First-principles data

Q: What does LDA give for europium selenide [#225] (remark: doubtful)?
A: The density of states within about 0.2 eV of the Fermi energy is 0.755 states/eV per atom and the spin polarisation in the vicinity of the Fermi level is 80.88 %.

Q: What does LDA give for Sn5C3Ge2 [I-4m2] (at 3 GPa)?
A: The density of states within about 0.2 eV of the Fermi energy is 0.101 states/eV per atom.

Task: estimate the GGA-PBEsol result for ScAuP [#189].
Answer: density of states within about 0.2 eV of the Fermi energy 0.847 states/eV per atom

Q: What does revPBE give for MnSe [P63/mmc] (at 8 GPa) (remark: not the ground state)?
A: The density of states within about 0.2 eV of the Fermi energy is 0.675 states/eV per atom, the average band velocity magnitude at E_F is 4.019 10⁵ m/s, the spin polarisation in the vicinity of the Fermi level is 1.94 % and the largest atomic spin magnetic moment is 3.771 Bohr magnetons.

Task: estimate the LDA result for Ca₂TaSnO₆ [#123].
Answer: density of states within about 0.2 eV of the Fermi energy 0.432 states/eV per atom

Q: What does PW91 give for Ta₄OsFe₂Ir [#166] ([0001] axis strained uniaxially by -3.6%)?
A: The density of states within about 0.2 eV of the Fermi energy is 0.797 states/eV per atom, the spin polarisation in the vicinity of the Fermi level is 25.60 % and the largest atomic spin magnetic moment is 1.813 Bohr magnetons.

Q: What does GGA-PBEsol give for CaAu₂Si₂ [#139] (using the CaNi₂Si₂ cell parameters)?
A: The density of states within about 0.2 eV of the Fermi energy is 0.228 states/eV per atom, the isotropically averaged Drude plasma energy is 6.126 eV, the in-plane Drude plasma frequency is 5.809 eV, the bare c-axis plasma frequency ω_p,c is 6.716 eV, the ⟨ρλ⟩ (orientational average) is 12.96 10⁻¹⁶ Ω m² and the ρλ figure of merit for basal-plane transport is 14.76 10⁻¹⁶ Ω m².

Q: What does LDA give for Si2GeSn [R3m] (-1.5% uniaxial strain along [11-20])?
A: The density of states within about 0.2 eV of the Fermi energy is 0.085 states/eV per atom.

Task: estimate the r2SCAN+rVV10 result for Sn₃CGe₂ [#119].
Answer: density of states within about 0.2 eV of the Fermi energy 0.102 states/eV per atom

Q: What does GGA-PBEsol give for LaTaO₂Te₂ [#166]?
A: The density of states within about 0.2 eV of the Fermi energy is 0.617 states/eV per atom.

Task: estimate the GGA-PBE result for ZrWN2 [R-3m].
Answer: density of states within about 0.2 eV of the Fermi energy 0.455 states/eV per atom

Task: estimate the SCAN result for bcc lanthanum (P = 4 GPa).
Answer: density of states within about 0.2 eV of the Fermi energy 2.555 states/eV per atom and average band velocity magnitude at E_F 3.330 10⁵ m/s

Q: What does GGA-PBE give for CaOsO₃ [#140] ([110] axis strained uniaxially by +0.75%)?
A: The density of states within about 0.2 eV of the Fermi energy is 0.555 states/eV per atom, the strain energy is 0.278 meV atom⁻¹ and the uniaxial stress σ (positive in tension) is 1.367 GPa.

Q: What does PBE+D3(BJ) give for hafnium diselenide [#186] (using the HfS₂ cell parameters)?
A: The density of states within about 0.2 eV of the Fermi energy is 0.113 states/eV per atom, the arithmetic mean of the Voigt and Reuss shear moduli is 36.38 GPa, the VRH Young's modulus is 92.96 GPa, the stiffness matrix element C11 is 143.0 GPa, the stiffness matrix element C12 is 40.16 GPa and the stiffness matrix element C13 is 36.49 GPa.

Q: What does SCAN give for Ni3Cu3Sn2 [Pm]?
A: The density of states within about 0.2 eV of the Fermi energy is 0.466 states/eV per atom.

Task: estimate the GGA-PBE result for ZrMoN2 [P-6m2] (+3% biaxial strain in the (0001) plane).
Answer: density of states within about 0.2 eV of the Fermi energy 0.266 states/eV per atom, average band velocity magnitude at E_F 2.279 10⁵ m/s, strain energy 33.00 meV atom⁻¹ and direction-averaged in-plane stress σ_ip (positive for tension) 14.90 GPa

Task: estimate the vdW-DF-cx result for WPtS₄ [#10].
Answer: density of states within about 0.2 eV of the Fermi energy 0.471 states/eV per atom

Task: estimate the r²SCAN result for Pb₄C₃Ge [#38] (ε_biax = -3% in the (010) plane, all other strains zero).
Answer: density of states within about 0.2 eV of the Fermi energy 0.160 states/eV per atom and direction-averaged in-plane stress σ_ip (positive for tension) -5.633 GPa

Task: estimate the GGA-PBEsol result for Pt [Fm-3m].
Answer: density of states within about 0.2 eV of the Fermi energy 1.787 states/eV per atom, average band velocity magnitude at E_F 4.305 10⁵ m/s and melting point 1816 K
Measurements on Pt (Fm-3m) find a melting point of 1769 °C (99.9% purity).

Task: estimate the GGA-PBE result for PdAu [R-3m] (remark: doubtful).
Answer: density of states within about 0.2 eV of the Fermi energy 0.629 states/eV per atom

Task: estimate the LDA result for NiAs-type AuSn.
Answer: density of states within about 0.2 eV of the Fermi energy 0.330 states/eV per atom and average band velocity magnitude at E_F 11.37 10⁵ m/s

Q: What does SCAN give for Pb₂GeSi₅ [#35] (remark: doubtful)?
A: The density of states within about 0.2 eV of the Fermi energy is 0.045 states/eV per atom.

Task: estimate the PW91 result for Cu₂Mn₂AsBi [#99].
Answer: density of states within about 0.2 eV of the Fermi energy 0.535 states/eV per atom, spin polarisation in the vicinity of the Fermi level -34.98 % and largest atomic spin magnetic moment 3.848 Bohr magnetons

Q: What does r²SCAN give for TiTaSi₂ [#123]?
A: The density of states within about 0.2 eV of the Fermi energy is 0.542 states/eV per atom, the average band velocity magnitude at E_F is 4.576 10⁵ m/s, the arithmetic mean of the Voigt and Reuss shear moduli is 56.00 GPa, the VRH Young's modulus is 148.7 GPa, the stiffness matrix element C11 is 216.2 GPa and the stiffness matrix element C12 is 160.5 GPa.

Task: estimate the LAK result for MoVC₂ [#164].
Answer: density of states within about 0.2 eV of the Fermi energy 0.773 states/eV per atom and average band velocity magnitude at E_F 2.935 10⁵ m/s

Task: estimate the GGA-PBE result for RbLi₄La [#191] ([0001] axis strained uniaxially by -1%).
Answer: density of states within about 0.2 eV of the Fermi energy 0.874 states/eV per atom

Task: estimate the r²SCAN result for Ag2Cd [I4/mmm] (-1.5% biaxial strain in the (001) plane).
Answer: density of states within about 0.2 eV of the Fermi energy 0.277 states/eV per atom

Q: What does PW91+SOC give for SnSi₃CGe₃ [#38] ([010] axis strained uniaxially by +2%)?
A: The density of states within about 0.2 eV of the Fermi energy is 0.245 states/eV per atom.

Q: What does GGA-PBEsol give for MgLa₂Ni₂ [#127] (biaxially strained by +2% in the (001) plane) (remark: doubtful)?
A: The density of states within about 0.2 eV of the Fermi energy is 0.829 states/eV per atom and the strain energy is 4.327 meV atom⁻¹.

Task: estimate the vdW-DF-cx result for a sheet of Zn2FeO6.
Answer: density of states within about 0.2 eV of the Fermi energy 1.197 states/eV per atom, spin polarisation in the vicinity of the Fermi level 11.75 % and largest atomic spin magnetic moment 2.158 Bohr magnetons

Q: What does LDA give for Ta2MoGeSi5 [Cm]?
A: The density of states within about 0.2 eV of the Fermi energy is 0.240 states/eV per atom.

Task: estimate the GGA-PBEsol result for HfWN₂ [#164] (biaxially strained by +0.5% in the (10-10) plane).
Answer: density of states within about 0.2 eV of the Fermi energy 0.211 states/eV per atom, average band velocity magnitude at E_F 4.292 10⁵ m/s, strain energy 1.036 meV atom⁻¹ and direction-averaged in-plane stress σ_ip (positive for tension) 3.269 GPa